DFT results

Compound  Symmetry  Case  Functional  Remark  Surface energy [J/m²]  measured
Hf2Ti3Si4(100) surface  P41212  -  DFT (r2SCAN)  -  2.32  -
V6GaSn(111) surface  Pm-3  -  DFT (r2SCAN)  -  2.20  -
Ag18NiN6Se5O18(10-14) surface  P3  no spin  DFT (r2SCAN)  may be polar  0.62  -
Ti3IrN(110) surface  Cmcm  -  DFT (r2SCAN)  -  2.49  -
SrAl3Si(112) surface  I4mm  -  DFT (r2SCAN)  -  0.67  -
Mn12Fe17  I-43m  (211) surface  DFT (r2SCAN)  -  1.98  -
HfZr4C4  P-1  (011) surface  DFT (r2SCAN)  -  2.54  -
Zn2Ni3SbO8  R-3m  (01-12) surface  DFT (r2SCAN)  -  1.39  -
CaAu2Si(131) surface  Cmcm  -  DFT (r2SCAN)  -  0.79  -
B2 MnNi(111) surface  -  -  DFT (r2SCAN)  -  2.27  -
Ba8LaRh7F40(010) surface  P-1  -  DFT (r2SCAN)  -  0.44  -
fcc Au(110) surface  -  -  DFT (r2SCAN)  -  1.00  Au (Fm-3m): mean surface energy = 1.41 J/m² (near melting point)
Sr5Ta4O15(01-12) surface  P-3m1  -  DFT (r2SCAN)  -  1.14  -
MnFeAl4(110) surface  P4/mmm  -  DFT (r2SCAN)  -  1.47  -
Y3Cu2Al7  R-3m  (01-18) surface  DFT (r2SCAN)  -  1.51  -
MgZnSn(11-23) surface  P63mc  -  DFT (r2SCAN)  -  0.75  -
Ti3AlC2 MAX phase(10-10) surface  -  -  DFT (r2SCAN)  -  2.15  -
Ti2ZnN(001) surface  Cmcm  -  r2SCAN+rVV10  -  2.05  -
Ti5TaC3  P-3m1  (01-12) surface  DFT (r2SCAN)  -  2.11  -
CaGeO3  Cmcm  (132) surface  DFT (r2SCAN)  -  0.92  -
K2AgNbS4(001) surface  Fddd  -  DFT (r2SCAN)  -  0.13  -
Ca4Al6O13  I-43m  (100) surface  DFT (r2SCAN)  -  1.69  -
Hf4Zr3N8(20-1) surface  C2/m  -  DFT (r2SCAN)  -  1.53  -
RbCaAs  P4/nmm  (001) surface  r2SCAN+rVV10  -  0.26  -
Y16Al15CrO48(11-1) surface  P-1  -  DFT (r2SCAN)  -  1.67  -
SrGa4O7(100) surface  C2/c  -  r2SCAN+rVV10  perhaps lowered by a distortion  1.19  -
NaTl(10-13) surface  P63/mmc  -  r2SCAN+rVV10  -  0.43  -
Sc2Se3(103) surface  Fddd  -  DFT (r2SCAN)  -  0.48  -
Ti3N2(001) surface  Immm  -  DFT (r2SCAN)  -  1.84  -
Ti3SbH(211) surface  Pm-3m  -  DFT (PBEsol)  -  1.73  -
Mg2CdZn2S5(100) surface  I-4m2  -  DFT (r2SCAN)  -  0.57  -
Pb2Te3(10-1) surface  C2/c  -  r2SCAN+rVV10  -  0.31  -